Ag4Mg7Ca3 [C2/m, no. 12]; DFT (r2SCAN); (ρλ)_max (worst transport axis) 21.8 ×10⁻¹⁶ Ω m²
Mg2Ca4Sr [Cmmm, no. 65]; DFT (r2SCAN); cell volume per atom 39.2 Å³ per atom
Nb4AmKO12 [Amm2, no. 38]; DFT (r2SCAN); magnitude of the Am spin magnetic moment with spin-orbit coupling 5.35 μB; total spin magnetic moment with spin-orbit coupling 5.83 μB per formula unit
InZnEr [P6_3/mmc, no. 194]; DFT (r2SCAN); rigidity modulus 50.0 GPa; Young's modulus 122 GPa; Poisson's ratio 0.22; theoretical density 8.79 g/cm³; bulk modulus 71.6 GPa; universal anisotropic index 0.40
AgCuZr4 [P4/mmm, no. 123]; DFT (r2SCAN) (remark: metallic, and in good metals electrons carry most of the heat); bulk modulus divided by modulus of rigidity 2.44; speed of sound (longitudinal) 4.83 km s⁻¹; transverse speed of sound 2.49 km s⁻¹; Debye-averaged speed of sound 2.78 km s⁻¹; Debye temperature 304 K; κ_min 0.73 W m-1 K-1
MnCoO4 [P2/m, no. 10]; r2SCAN+U+rVV10 shifted to the HSE06 gap; calculated blueshift of the absorption onset from the bandgap 0.29 eV; direct absorption onset at α = 10 μm⁻¹ 3.09 eV; 589 nm absorption coefficient due to k-conserving transitions 0.00 per μm; photovoltaic efficiency limit of a 0.5 μm film from direct optical transitions 7.8 %
InZn2Zr3 [P4/mmm, no. 123]; DFT (r2SCAN); E_f -0.33 eV/atom
K2CoBr4 [P21/m]; r2SCAN+U+rVV10; conduction-band effective mass 32.00 mₑ
Fe2ErSi2 [I4/mmm, no. 139]; DFT (r2SCAN); mean atoms-in-molecules (AIM) basin volume for Er 14.8 Å3; mean atoms-in-molecules (AIM) basin volume for Fe 13.1 Å3; mean atoms-in-molecules (AIM) basin volume for Si 17.7 Å3
NaFr5Br6 [C2/m, no. 12]; r2SCAN+rVV10; mean atoms-in-molecules (AIM) basin volume for Fr 45.6 Å3; mean atoms-in-molecules (AIM) basin volume for Na 11.3 Å3; mean atoms-in-molecules (AIM) basin volume for Br 47.9 Å3
PuNiCeO6 [P-31c, no. 163]; r2SCAN+U; conduction-band effective mass 15.00 mₑ
Mg2As2O5 [P-1, no. 2]; DFT (r2SCAN); compression modulus 55 GPa